Simulation summary

Q: What does PET-OMat-S (machine-learned potential) give for Mn2B2Si (No. 65) (-2.4% biaxial strain in (001), no Poisson relaxation)?
A: The softest optical mode frequency at q = 0 (negative if unstable) is 226.0 1/cm.